Simulation summary

With HSE06, we obtain for a Ba-for-In substitution (BaIn) in indium gallium zinc oxide [R3m] a d_min(Ba–O), q = +1 of 2.45 Å and an off-centre displacement of the Ba atom at charge +1 of 0.48 Å. With HSE06, we obtain for a Ge vacancy near the interface of Al2O3 on Ge(001) (3.3 Å into the Ge from interface 1, the upper (001) face of Ge against Al2O3, at a site bonded to 4 Ge, Fermi level at the VBM of Ge, against Ge) (remark: one site in one model; the defect moves or rebonds away from this site; its rebonding leaves an atom further out short of a bond; a charge may be bound only by the small cell; not checked against measurements) a defect formation energy in charge state -1 of 2.21 eV. With HISS + transition-state theory with a kT/h prefactor, we obtain for a regular Si–O bond near the nitrided SiO2/Si(001) interface (0.9 Å into the amorphous SiO2 from interface 1, total charge 0, reaction: among the atoms of Si-O + H2O, a step that breaks O-H and forms Si-O and O-H) (remark: one path at one site in one model; a more direct path may be much lower; a higher saddle may be missing; not checked against measurements) a zero-point-corrected log10 of the reverse reaction rate in s⁻¹ at 125 °C of 6.1 and a zero-point-corrected log10 of the reverse reaction rate in s⁻¹ at 400 °C of 9.1. Calculations on Si3H8(a) → SiH3SiHSiH3(a) + H(a) on Si-terminated TaSi2(10-12) predosed to a coverage of 15.7 F atoms/nm² (slab area 1.53 × 10⁻¹⁴ cm² per cell) with harmonic transition-state theory on optB88-vdW//rev-vdW-DF2 (remark: the same calculation in rev-vdW-DF2 missed its lab check on clean surfaces' barriers; the layer has a lower arrangement that the search missed; the surface itself rearranges; counts from the reactant's rearranged layer; the top may be too high, as its layer is in a higher form than the reactant's; the search may have missed a lower arrangement of the layer; may include a further rebuilding of the surface) yield a decadic logarithm of the reactive sticking coefficient at 300 °C in the absence of blocking by the layer of -11.7. With r2SCAN, we obtain for Mn-segregated Rh(111)/Ti(0001) coincidence interface (A = 1.00 nm² per solute, coincidence lattice of 16:13 surface meshes, azimuthal rotation 13.9°, Ti strained by 1.6% and 1.6%) (remark: not checked against measurements; an idealized interface, with no sites tried inside the Ti; the conductor would break within itself first) an E_seg,FS (solute, bulk Rh substitutional site to Rh fracture surface, negative if bound) of -0.30 eV. With PBEsol on HSE06 geometries, we obtain for an O-site vacancy next to a W-for-Hf substitution (VO–WHf) in HZO [Pc] (polar orthorhombic phase, Hf and Zr in alternate (001) planes, charge 0, spin 1, on the O site with 2 Hf and 2 Zr at a mean 2.19 Å, about C1 symmetry, nucleus: Hf with 6 O at 2.01 to 2.22 Å, 3.52 Å from the atom with the most spin) (remark: hardly checked against measurements for such a metal; the isotropic part lacks core polarization) an A_iso(¹⁷⁷Hf) of -6.09 MHz and a ¹⁷⁷Hf dipolar HFC A_dip (A∥ = A_iso + 2A_dip) of -0.33 MHz. With HSE06, we obtain for an O vacancy with added N near the interface of amorphous HfO2 on amorphous InGaZn4O7 (1.0 Å into the amorphous HfO2 from interface 1) (remark: one site in one model; a metastable level; includes a wider rearrangement of the stack; this method missed its lab check) a +5/+4 trap level above the valence band edge of amorphous InGaZn4O7 of 2.38 eV. With r2SCAN, we obtain for an Sb atom inserted into amorphous SiBCN containing 8% H (q = +2, average of the lowest-energy sites of the cells) (remark: this method missed its lab check; the glass is a bond-switching model; the guest binds to a flaw of the glass in some cells; charge or spin leaves the guest in some cells) a separation of the antimony atom from its closest neighbor of 2.10 Å. With PBEsol on r²SCAN geometries, we obtain for a substitutional Cr impurity (CrZr) in zirconium [P6_3/mmc] (remark: not checked against measurements) a Cr defect formation energy (reference: elemental bulk Cr) of 1.33 eV. Calculations on Al(N(CH3)2)2(iPr-amd) adsorbed on Al/Cu-terminated θ-CuAl2(101) (iPr-amd: N,N'-diisopropylacetamidinate) with r²SCAN+rVV10//rev-vdW-DF2 (remark: the same calculation in rev-vdW-DF2 missed its lab check on binding energies) yield a G_ads (harmonic), 10 Pa, 200 °C of -0.42 eV, a G_ads (harmonic), 10 Pa, 300 °C of -0.05 eV and a G_ads (harmonic), 10 Pa, 400 °C of 0.31 eV. With rev-vdW-DF2, we obtain for the reaction (MeCp)* → cyclo[C(CH2)CHCHCHCH]* + H* on Si-terminated ZrSi2(021) (axes c < a < b) (remark: this method missed its lab check) a transition-state energy relative to the adsorbed reactant of 1.03 eV. Calculations on the reaction Ru(cymene)(chd)* + O* → Ru(cyclo[CH2CHCHCHCHCH])(cymene)* + OH* on Ru(10-15) precovered with 5.9 O per nm² (1.69 nm² cell, chd: 1,3-cyclohexadiene, cymene: p-cymene) with RPBE//rev-vdW-DF2 (remark: the barrier may be far too high, as the path may not begin at the reactant's lowest pose; the layer rearranges into a higher form than its reference, and a lower one may exist; the search may have missed a lower arrangement of the layer; the clean surface's cell may differ in width) yield a ΔE_a,app (covered − clean), with gas-phase reference states of 4.01 eV. With r2SCAN, we obtain for an O-site vacancy next to a C-for-O substitution (VO–CO) in α-quartz silica [P3_221] (total magnetic moment 1 μB for q = +3 and 0 μB for q = +2, metastable configuration at q = +2) (remark: one charge is never the lowest (negative U); a lower electronic state was found; the pair isn't bound at some charges; an unsure charge correction; this method missed its lab check) a (+3/+2) level relative to the valence band maximum of 1.43 eV and a (+3/+2) level's depth below the conduction band minimum of 5.18 eV. Calculations on the band of the Mo-B stretch of B bonded to two Cl and three Mo (mixed with the B-Cl stretch of Cl bonded to B and two Mo; one mode per cell) at the reacting site after the step BCl3 → BCl2* + Cl* on bare Mo(110) (1.1 nm² cell) with PBEsol (remark: such values missed their lab check in r2SCAN+rVV10; the product may have lower forms) yield a harmonic vibrational frequency of 333 cm^-1. With HSE06 on r²SCAN geometries, we obtain for an O atom (bonded to 2 In and 1 Ga at 1.83 to 2.28 Å) in amorphous oxide with a metal composition of In:Ga:Zn = 3:2:1 (defect-free, melt-quenched sample 7) (remark: such values missed their lab check; a learned potential made the glass) a C_Q(¹⁷O) of -3.86 MHz. Calculations on P on O's site in beta-Ga2O3 [C2/m] (on the O site with 3 Ga neighbours at a mean 1.91 Å, net spin 0 μB at charge +3 and 1 μB at charge +2, in a metastable form at charge +3) with HISS (remark: it has rearranged away from the named sites; one charge is never the lowest (negative U); one vibration describes it poorly; from an extrapolated curve; such barriers missed their lab check, and real ones can be far lower) yield a classical electron trapping barrier from configuration-coordinate potential energy curves, defect charge +3 before capture of 0.05 eV and a Marcus barrier for electron capture in charge state +3 of 0.04 eV. With r2SCAN, we obtain for the recoil ejection of Mo from the surface of Cl-substituted monolayer MoS2 (2.9 Cl per nm² on S sites) (θ = 0° kick along the outward normal to Mo, anchored by 4 Mo-S and 2 Mo-Cl bonds, 1.90 Å below the highest atom, 1.40 nm² cell, 0 K) (remark: not checked against measurements) an unrelaxed binding energy of Mo (cost of removal as a neutral atom, all atoms fixed) of 8.93 eV. Calculations on the removal of one surface atom as CoBr3(g) on CoSi2(111) with an Si-Co-Si surface trilayer, originally bare, with an adsorbed Br density of 3.6 atoms nm⁻² (periodic surface cell, 1.10 nm² in area) with rev-vdW-DF2//r²SCAN+rVV10 (remark: not checked against measurements; an upper bound) yield an E_removal (easiest site found, any ligands from the surface) of 5.62 eV. With r²SCAN+rVV10 on rev-vdW-DF2 geometries, we obtain for an ordered monolayer of the amine C18H39N (R-NH2 → RNH2*, R = octadecyl) on bare AlN(10-10) (remark: this kind of calculation missed its lab check; at one density or more, protons moved, so the layer isn't quite the equation's product) a most stable coverage by energy per molecule (among 2.59, 3.24 and 4.32) of 4.32 molecules/nm². With r2SCAN, we obtain for a Zn atom (bonded to 4 O at 1.96 to 2.04 Å) in amorphous In-Ga-Zn oxide (In:Ga:Zn = 1:3:6) (defect-free, quenched sample 6) (remark: such values missed their lab check; a learned potential made the glass) a ⁶⁷Zn C_Q of 20.0 MHz and a quadrupole asymmetry parameter η of 0.53. Calculations on the O-transfer step from adsorbed HCHO to the Ir(100) surface, HCHO* → CH2* + O* with harmonic transition-state theory on RPBE//rev-vdW-DF2 yield a log10 k_f(200 °C) in s⁻¹ of 5.3, a log10 k_f(300 °C) in s⁻¹ of 6.8, a log10 k_f(400 °C) in s⁻¹ of 7.8, a log10 of the reverse rate constant in s⁻¹ at 300 °C, per site at unit coverages of 3.8 and a log10 of the reactive sticking coefficient at 300 °C of -5.4. Calculations on a N-for-O substitution next to a La-for-Hf substitution (NO–LaHf) in hafnium silicate [I4_1/amd] (most stable configuration of each charge state) with r2SCAN (remark: the pair may not be bound; not checked against measurements) yield a relaxation volume of the defect with charge -2, electron chemical potential at the VBM of 22.0 Å³, a relaxation volume at charge -2, Fermi level at the bottom of the conduction band of 14.0 Å³, a formation energy shift per percent of tensile biaxial (001) strain, q = -2, at E_F = E_V of -401 meV/%, a strain derivative of the defect formation energy for uniaxial stress along [100] (tensile strain positive), charge state -2, E_F at the VBM, minimum over defect orientations of -196 meV/% and a maximum strain derivative of the defect formation energy over orientations, uniaxial tension along [100], charge state -2, Fermi level at the VBM of -185 meV/%. Calculations on the reaction Zr(OiPr)4* → Zr vacancy + Zr(OiPr)4(g) at a top Zr atom (originally bonded to 6 F) on (100)-oriented β-ZrF4 surface (periodic surface cell, 1.54 nm² in area) with HSE06-D3(BJ)//r²SCAN+rVV10 (remark: not checked against measurements; a state may be metastable) yield an E_des of the etch product of 3.93 eV. With RPBE//rev-vdW-DF2, we obtain for the reaction CH3CHCHC* → CH2CHCHC* + H* on Ni/Si-terminated NiSi(010) (axes b < a < c) (remark: not checked against measurements) a reaction energy at infinite separation of the adsorbed species of 0.15 eV. With ωB97M-V/SMD//B3LYP-D4, we obtain for the cleavage of the In–O bond by H2SO4 in water for the In(OH)2(H2O)-OIn(OH)2(H2O) cluster model of In2O3 (reactants plus 3 explicit H2O, preformed etchant complex conc. 1 M, incoming group attaches to the metal first) (remark: this method missed its lab check; the metal has fewer neighbors than in many solids, so may react far more easily than its film; the metal may hold too few waters; ωB97M-V's barriers on metals are below measured ones; forms with a further bridge, which can be much lower, were left out) a gas-phase electronic contribution to the activation free energy at 25 °C of 74.6 kJ mol⁻¹, a continuum solvation correction ΔΔG_solv to the free-energy barrier at 25 °C of -23.3 kJ mol⁻¹, a zero-point component ΔE_ZPE of the Gibbs activation energy at 25 °C of 1.2 kJ mol⁻¹, a thermal contribution to the activation enthalpy (excluding zero-point energy) at 25 °C of -0.9 kJ mol⁻¹ and an entropy correction (-TΔS) to the Gibbs activation energy at 25 °C of 1.5 kJ mol⁻¹. Calculations on Ba on Al's site in GaAl7N8 [Cm] (an ordered alloy, on the 2a site with 4 N neighbours at a mean 1.90 Å, with the pure elements as reservoirs) with rev-vdW-DF2 with HSE06 band edges (remark: not converged with the cell's size; not checked against measurements) yield a midgap formation energy of 6.42 eV and a preferred defect charge q with the electron chemical potential at mid-gap of -1 e. With r2SCAN, we obtain for As on Ge's site next to Si on Ge's site in rutile GeO2 [P42/mnm] (charge +1, atom: O with 1 As at 1.84 Å, 1 Ge at 1.92 Å and 1 Si at 1.93 Å, 1.8 Å from the defect) a ground-state partial charge on oxygen from Bader analysis of -1.30 e and an O Bader charge variation ΔQ with respect to the perfect lattice of -0.01 e. With PBEsol on r²SCAN geometries, we obtain for interstitial Zn in RhSi [Pnma] (remark: not checked against measurements) a Zn defect formation energy (reference: elemental bulk Zn) of 2.63 eV. With r²SCAN + T-matrix, we obtain for an In-for-Zn substitution (InZn) in wurtzite zinc oxide [P6_3mc] (q = +1) (remark: not checked against measurements; the defect's scattering is probably a little low; a charged defect's resonance can depend on the cell's size) a lowest phonon scattering resonance frequency (sharp or broad) from phase-shift analysis of 2.3 THz. With RPBE ΔSCF on r²SCAN+rVV10 geometries, we obtain for a surface Ti atom (bonded to 8 Si, and to C of the adsorbate; 0.1 Å above the adsorbate-free surface's top heavy atom) beside intact adsorbed BMe3 on bare C54-TiSi2(001) (coverage 0.64 per nm²) (remark: its lab check passed, but had no case like this; the thin slab distorts; the surface is metastable, as it has a lower form; a bond of the surface opens) a XPS chemical shift of Ti 2p3/2 from the substrate component of 0.72 eV. With HSE06+D3(BJ), we obtain for the S_O defect near the amorphous HfO2/1L MoS2 interface (within a-HfO2, 1.2 Å beyond interface 1, first shell of 3 Hf) (remark: one site in one model) a total spin magnetic moment (q = +2) of 0.00 μB, a d(S–O), shortest bond of the S atom, q = +2 of 1.690 Å and an IAO atomic charge of S for the defect in charge state +2 of 0.02 e. With HSE06 on r²SCAN geometries, we obtain for a Ga atom (bonded to 4 O; 3.74 Å from the defect) at an O vacancy (charge +2; the missing O was bonded to 3 In; nearest metals In at 1.8 Å, In at 2.1 Å, In at 2.5 Å, In at 3.3 Å and Ga at 3.3 Å) in amorphous InGaO_x (In/Ga = 2/1) (remark: such values missed their lab check; a learned potential made the glass; includes a lasting rearrangement of the glass) a ⁷¹Ga quadrupolar coupling constant C_Q of -7.9 MHz.